Computed values

According to HSE06+SOC, electrons as charge carriers in rhombohedral Sn2P2S6 [R-3] has a Seebeck coefficient at 300 K (doping 1e+18 per cm³) of -635 μV/K, a Seebeck coefficient at 300 K (doping 1e+19 per cm³) of -436 μV/K, a Seebeck coefficient at 300 K (doping 1e+20 per cm³) of -239 μV/K and a Seebeck coefficient at 300 K (doping 1e+21 per cm³) of -64 μV/K.
According to HSE06+SOC, p-type conduction in tetragonal Ca4SbAsO [I4mm] has a Seebeck coefficient at 300 K (doping 1e+18 per cm³) of 395 μV/K, a Seebeck coefficient at 300 K (doping 1e+19 per cm³) of 211 μV/K, a Seebeck coefficient at 300 K (doping 1e+20 per cm³) of 94 μV/K and a Seebeck coefficient at 300 K (doping 1e+21 per cm³) of 31 μV/K.
According to r²SCAN+SOC, p-type conduction in monoclinic Ag2GeTe3 [Cc] (remark: The undoped crystal's own electrons and holes change the coefficient by 10 μV/K or more up to 10¹⁹ per cm³ at 300 K, up to 10¹⁹ at 600 K and up to 10²⁰ at 900 K, and the second set's often at heavier doping and lower temperature too. Those values, of which some even have their sign reversed, hang on the gap, and on giving electrons and holes the same relaxation time. r2SCAN usually makes a gap too narrow. HSE06 gives these bands a gap of 0.27 eV) has a Seebeck coefficient at 300 K (doping 1e+18 per cm³) of 47 μV/K, a Seebeck coefficient at 300 K (doping 1e+19 per cm³) of 206 μV/K, a Seebeck coefficient at 300 K (doping 1e+20 per cm³) of 107 μV/K and a Seebeck coefficient at 300 K (doping 1e+21 per cm³) of 37 μV/K.
According to r²SCAN+SOC, p-type conduction in monoclinic NH4BeF3 [P21/c] (remark: The holes are so heavy that they may hop rather than move in bands, which the calculation assumes) has a Seebeck coefficient at 300 K (doping 1e+18 per cm³) of 802 μV/K, a Seebeck coefficient at 300 K (doping 1e+19 per cm³) of 604 μV/K, a Seebeck coefficient at 300 K (doping 1e+20 per cm³) of 405 μV/K and a Seebeck coefficient at 300 K (doping 1e+21 per cm³) of 207 μV/K.
According to r²SCAN+SOC, p-type conduction in monoclinic Sr2Bi2O2S3 [C2/m] has a Seebeck coefficient at 300 K (doping 1e+18 per cm³) of 446 μV/K, a Seebeck coefficient at 300 K (doping 1e+19 per cm³) of 254 μV/K, a Seebeck coefficient at 300 K (doping 1e+20 per cm³) of 109 μV/K and a Seebeck coefficient at 300 K (doping 1e+21 per cm³) of 41 μV/K.
According to r²SCAN+SOC, electrons in Ba2CdAs2 [Cmc21] (remark: The undoped crystal's own electrons and holes change the coefficient by 10 μV/K or more up to 10¹⁸ per cm³ at 900 K, and the second set's often at heavier doping and lower temperature too. Those values hang on the gap, and on giving electrons and holes the same relaxation time. r2SCAN usually makes a gap too narrow. HSE06 gives these bands a gap of 1.03 eV) has a Seebeck coefficient at 300 K (doping 1e+18 per cm³) of -278 μV/K, a Seebeck coefficient at 300 K (doping 1e+19 per cm³) of -113 μV/K and a Seebeck coefficient at 300 K (doping 1e+20 per cm³) of -39 μV/K.
According to r²SCAN+SOC, p-type conduction in cubic TiPtSi [F-43m] (remark: The undoped crystal's own electrons and holes change the coefficient by 10 μV/K or more up to 10¹⁹ per cm³ at 900 K, and the second set's often at heavier doping and lower temperature too. Those values hang on the gap, and on giving electrons and holes the same relaxation time. HSE06 gives these bands a gap of 1.55 eV) has a Seebeck coefficient at 300 K (doping 1e+18 per cm³) of 610 μV/K, a Seebeck coefficient at 300 K (doping 1e+19 per cm³) of 412 μV/K, a Seebeck coefficient at 300 K (doping 1e+20 per cm³) of 222 μV/K and a Seebeck coefficient at 300 K (doping 1e+21 per cm³) of 78 μV/K.
According to r²SCAN+SOC, electrons as charge carriers in monoclinic Sr2GeO4 [P21/c] has a Seebeck coefficient at 300 K (doping 1e+18 per cm³) of -378 μV/K, a Seebeck coefficient at 300 K (doping 1e+19 per cm³) of -190 μV/K and a Seebeck coefficient at 300 K (doping 1e+20 per cm³) of -57 μV/K.
At the r²SCAN+SOC level, electrons in Mg3NF3 [Pm-3m] shows a Seebeck coefficient at 300 K (doping 1e+18 per cm³) of -379 μV/K, a Seebeck coefficient at 300 K (doping 1e+19 per cm³) of -191 μV/K and a Seebeck coefficient at 300 K (doping 1e+20 per cm³) of -57 μV/K.
According to HSE06+SOC, electrons as charge carriers in rhombohedral YWN3 [R3c] has a Seebeck coefficient at 300 K (doping 1e+18 per cm³) of -602 μV/K, a Seebeck coefficient at 300 K (doping 1e+19 per cm³) of -405 μV/K, a Seebeck coefficient at 300 K (doping 1e+20 per cm³) of -214 μV/K and a Seebeck coefficient at 300 K (doping 1e+21 per cm³) of -51 μV/K.
At the r²SCAN+SOC level, electrons as charge carriers in defect chalcopyrite HgGa2Se4 [I-4] shows a Seebeck coefficient at 300 K (doping 1e+18 per cm³) of -252 μV/K, a Seebeck coefficient at 300 K (doping 1e+19 per cm³) of -93 μV/K and a Seebeck coefficient at 300 K (doping 1e+20 per cm³) of -26 μV/K.
At the HSE06+SOC level, electrons as charge carriers in monoclinic Ba2Mg3Si4 [C2/m] shows a Seebeck coefficient at 300 K (doping 1e+18 per cm³) of -1 μV/K, a Seebeck coefficient at 300 K (doping 1e+19 per cm³) of -2 μV/K, a Seebeck coefficient at 300 K (doping 1e+20 per cm³) of -10 μV/K and a Seebeck coefficient at 300 K (doping 1e+21 per cm³) of -41 μV/K.
According to r²SCAN+SOC, electrons as charge carriers in monoclinic Ti(TeO3)2 [P21/c] has a Seebeck coefficient at 300 K (doping 1e+18 per cm³) of -530 μV/K, a Seebeck coefficient at 300 K (doping 1e+19 per cm³) of -338 μV/K, a Seebeck coefficient at 300 K (doping 1e+20 per cm³) of -186 μV/K and a Seebeck coefficient at 300 K (doping 1e+21 per cm³) of -102 μV/K.
At the r²SCAN+SOC level, p-type conduction in trigonal K2SO3 [P-3m1] (remark: The holes are so heavy that they may hop rather than move in bands, which the calculation assumes) shows a Seebeck coefficient at 300 K (doping 1e+18 per cm³) of 745 μV/K, a Seebeck coefficient at 300 K (doping 1e+19 per cm³) of 546 μV/K, a Seebeck coefficient at 300 K (doping 1e+20 per cm³) of 349 μV/K and a Seebeck coefficient at 300 K (doping 1e+21 per cm³) of 160 μV/K.
At the r²SCAN+SOC level, electrons in Sn2S3 [P21/m] (remark: The undoped crystal's own electrons and holes change the coefficient by 10 μV/K or more up to 10¹⁸ per cm³ at 600 K and up to 10¹⁹ at 900 K, and the second set's often at heavier doping and lower temperature too. Those values hang on the gap, and on giving electrons and holes the same relaxation time. r2SCAN usually makes a gap too narrow. HSE06 gives these bands a gap of 0.95 eV) shows a Seebeck coefficient at 300 K (doping 1e+18 per cm³) of -490 μV/K, a Seebeck coefficient at 300 K (doping 1e+19 per cm³) of -298 μV/K, a Seebeck coefficient at 300 K (doping 1e+20 per cm³) of -137 μV/K and a Seebeck coefficient at 300 K (doping 1e+21 per cm³) of -51 μV/K.
At the r²SCAN+SOC level, p-type conduction in triclinic C12H14O16Zn3 [P-1] (remark: The holes are so heavy that they may hop rather than move in bands, which the calculation assumes) shows a Seebeck coefficient at 300 K (doping 1e+18 per cm³) of 728 μV/K, a Seebeck coefficient at 300 K (doping 1e+19 per cm³) of 530 μV/K, a Seebeck coefficient at 300 K (doping 1e+20 per cm³) of 330 μV/K and a Seebeck coefficient at 300 K (doping 1e+21 per cm³) of 116 μV/K.
According to r²SCAN+SOC, electrons as charge carriers in monoclinic Ba3Cd2Sb4 [C2/m] (remark: The undoped crystal's own electrons and holes change the coefficient by 10 μV/K or more up to 10²⁰ per cm³ at 300 K, up to 10²⁰ at 600 K and up to 10²⁰ at 900 K, and the second set's often at heavier doping and lower temperature too. Those values hang on the overlap, and on giving electrons and holes the same relaxation time. r2SCAN can close a real gap. HSE06 gives these bands no gap) has a Seebeck coefficient at 300 K (doping 1e+18 per cm³) of -9 μV/K, a Seebeck coefficient at 300 K (doping 1e+19 per cm³) of -11 μV/K, a Seebeck coefficient at 300 K (doping 1e+20 per cm³) of -28 μV/K and a Seebeck coefficient at 300 K (doping 1e+21 per cm³) of -10 μV/K.
According to HSE06+SOC, electrons as charge carriers in orthorhombic ScGaS3 [Pnma] has a Seebeck coefficient at 300 K (doping 1e+18 per cm³) of -629 μV/K, a Seebeck coefficient at 300 K (doping 1e+19 per cm³) of -431 μV/K, a Seebeck coefficient at 300 K (doping 1e+20 per cm³) of -240 μV/K and a Seebeck coefficient at 300 K (doping 1e+21 per cm³) of -91 μV/K.
At the HSE06+SOC level, electrons as charge carriers in triclinic Na2S2O7 [P-1] shows a Seebeck coefficient at 300 K (doping 1e+18 per cm³) of -417 μV/K, a Seebeck coefficient at 300 K (doping 1e+19 per cm³) of -225 μV/K and a Seebeck coefficient at 300 K (doping 1e+20 per cm³) of -75 μV/K.
At the r²SCAN+SOC level, electrons as charge carriers in orthorhombic SrIn [Fdd2] (remark: The undoped crystal's own electrons and holes change the coefficient by 10 μV/K or more up to 10²⁰ per cm³ at 300 K, up to 10²⁰ at 600 K and up to 10²¹ at 900 K, and the second set's often at heavier doping and lower temperature too. Those values hang on the overlap, and on giving electrons and holes the same relaxation time. r2SCAN can close a real gap. HSE06 gives these bands no gap) shows a Seebeck coefficient at 300 K (doping 1e+18 per cm³) of -39 μV/K, a Seebeck coefficient at 300 K (doping 1e+19 per cm³) of -40 μV/K, a Seebeck coefficient at 300 K (doping 1e+20 per cm³) of -47 μV/K and a Seebeck coefficient at 300 K (doping 1e+21 per cm³) of -48 μV/K.
According to HSE06+SOC, p-type conduction in monoclinic La2GaAlO6 [C2/m] has a Seebeck coefficient at 300 K (doping 1e+18 per cm³) of 724 μV/K, a Seebeck coefficient at 300 K (doping 1e+19 per cm³) of 526 μV/K, a Seebeck coefficient at 300 K (doping 1e+20 per cm³) of 335 μV/K and a Seebeck coefficient at 300 K (doping 1e+21 per cm³) of 172 μV/K.
At the HSE06+SOC level, p-type conduction in orthorhombic HgBeS2 [Pna21] shows a Seebeck coefficient at 300 K (doping 1e+18 per cm³) of 534 μV/K, a Seebeck coefficient at 300 K (doping 1e+19 per cm³) of 340 μV/K, a Seebeck coefficient at 300 K (doping 1e+20 per cm³) of 168 μV/K and a Seebeck coefficient at 300 K (doping 1e+21 per cm³) of 64 μV/K.
According to HSE06+SOC, electrons in Sc6WO12 [R-3] (remark: The electrons are so heavy that they may hop rather than move in bands, which the calculation assumes) has a Seebeck coefficient at 300 K (doping 1e+18 per cm³) of -755 μV/K, a Seebeck coefficient at 300 K (doping 1e+19 per cm³) of -557 μV/K, a Seebeck coefficient at 300 K (doping 1e+20 per cm³) of -358 μV/K and a Seebeck coefficient at 300 K (doping 1e+21 per cm³) of -154 μV/K.
At the r²SCAN+SOC level, p-type conduction in monoclinic Y2MgPdO6 [P21/c] shows a Seebeck coefficient at 300 K (doping 1e+18 per cm³) of 657 μV/K, a Seebeck coefficient at 300 K (doping 1e+19 per cm³) of 460 μV/K, a Seebeck coefficient at 300 K (doping 1e+20 per cm³) of 273 μV/K and a Seebeck coefficient at 300 K (doping 1e+21 per cm³) of 127 μV/K.